Simulation summary

Within HSE06, rhombohedral LiFeF6 (R-3) (on the lattice of LiOsF6) is found to have an average distance from each atom to its closest neighbor of 1.789 Å and a mean Fe-site bond distance (CN = 6) of 1.742 Å.
rhombohedral Ca3Sc4O9 (R3) (on the lattice of Sr3Sc4O9) was studied in r²SCAN, where its average distance from each atom to its closest neighbor equals 2.145 Å and its average Ca-site bond length (first coordination sphere) equals 2.441 Å.